* pristine cobalt (0001) substrate, surface Co atom (bonded to 9 Co, and to S of the adsorbate; 0.1 Å above the adsorbate-free surface's top heavy atom; one of 2 alike) beside reacted MeSH (split into CH3S (on Co) and H (on Co)), adsorbed at a surface density of 1.19 × 10¹⁴ per cm²: r2SCAN on r2SCAN+rVV10 geometries (remark: other products may be lower) ground-state partial charge on Co from Bader analysis 0.08 e, Co Bader charge (core-hole state, incl. hole charge) -0.03 e, ground-state spin moment localized on Co 1.73 μB, Co local magnetic moment (spin part, with core hole) 0.46 μB